Within rev-vdW-DF2, CCCC(CF)O* → CCCC(C)O* + F*, Al/Cu-terminated θ-CuAl₂(101) (remark: not checked against measurements; the surface itself rearranges) is found to have a surface reaction energy ΔE, each adsorbate in its own cell of -1.83 eV.

Within HISS + one-dimensional multiphonon theory with HSE06 coupling, vanadium (V, which isn't a vacancy) on Al's site in rhombohedral LaAlO3 (R-3c) (net spin 1 μB at charge +1 and 2 μB at charge 0) (remark: the carrier changes its orbital on the way; from an extrapolated curve; other routes probably dominate; depends on where the coupling is taken; such values missed their lab check badly, and real capture can be far faster) is found to have an electron capture cross-section σn at 300 K via direct multiphonon emission, defect charge q = +1 before capture of 3e-23 cm².

Within HSE06 on r²SCAN geometries, S-site N at the (111) ISF in ZnS (F-43m) (charge -1) (remark: not checked against measurements) is found to have a dopant segregation energy at the site closest to the fault plane, taken from the side of the polar fault with the lower dopant energy, negative values meaning segregation is favored of 0.024 eV and a minimum segregation energy over sites near the planar fault, for the side of the polar fault on which the defect has the lower energy, negative if bound to the fault of 0.004 eV.

Within HISS, an O vacancy holding one H in amorphous In-Ti oxide (In:Ti = 5:1) (remark: a learned potential made the glass; not checked against measurements; single trapped electrons weren't searched, and may be lower in hybrids; some of its traps are shallow in r2SCAN, and may ionise in a larger cell; leaves out sites that trap nothing; at some sites another trap is over 1 eV lower) is found to have a σ of ε(+1/-1) over sites of 0.28 eV and a std. dev. of ε(+1/-1) across sites, each charge state taken after any hop to lower energy of 0.31 eV.

t-phase Hf₀.₅Zr₀.₅O₂ (P42/nmc) with 3.12% Zn (cation-site basis) and 1.56% compensating O vacancies (O-site basis) (clamped to the polar phase's (111) plane at +2% biaxial strain, in its own lowest orientation, one quasi-random Zr16Hf15ZnO63 cell) was studied in r²SCAN+rVV10 (remark: the tetragonal cell is distorted, and is tetragonal only on average), where its effective coordination number around Zn equals 3.6, its average bond length of Zn equals 1.970 Å, its effective coordination number around Hf equals 6.5, its average bond length of Hf equals 2.126 Å, its effective coordination number around Zr equals 6.4 and its average bond length of Zr equals 2.143 Å.

the aqueous cleavage of the Si-Si bond of Si(OH)2-Si on an edge of a ten-atom cage cut from silicon and capped with H, as on a (100) face (a cluster model of silicon) by HF with H3O⁺ (3 further explicit waters, etchant at 1 mol/L, its parts already together, associative path) was studied in ωB97M-V/C-PCM//B3LYP-D4 (remark: this method missed its lab check; the change with temperature is unreliable; a lower path may exist), where its log₁₀(k_TST/s⁻¹) per bond (80 °C, [preassociated etchant] = 1 M) equals -4.0.

Within r²SCAN with HSE06 band edges, a vanadium dopant on an Al site in Ga₃AlP₄ (P-43m) (an ordered alloy, in the growth that favours it most, with chemical potentials relative to the elements of -1.72 eV for V and -1.37 eV for Al) (remark: not checked against measurements) is found to have an energy of formation for net charge +1 with the electron chemical potential at the VBM of 1.34 eV, an energy of formation for net charge 0 with the electron chemical potential at the VBM of 1.48 eV, an energy of formation for net charge -1 with the electron chemical potential at the VBM of 3.31 eV, an energy of formation for net charge -2 with the electron chemical potential at the VBM of 5.91 eV and a defect formation enthalpy with the Fermi energy at midgap of 1.48 eV.

Within r²SCAN+rVV10, the etch step *AsH2 + *AsH → *As + AsH3(g) (AsH3 forming from AsH2 and a neighbouring AsH; once the site has reacted with 3 HCl) on bare GaAs(110) (1.35 nm² cell) (remark: the initial surface may have a lower form) is found to have a zero-point correction to the activation barrier of -0.12 eV.